First-principles data

compound, space group, case, functional, remark, "segregation energy (on the tighter site in the fault plane, negative if bound) [eV]", "segregation energy (on the lowest site near the fault, negative if bound) [eV]"
hexagonal Ru, P63/mmc, Pt on Ru's site at the coherent twin boundary on (10-12), PBEsol on r2SCAN geometries, not checked against measurements, 0.127, -0.153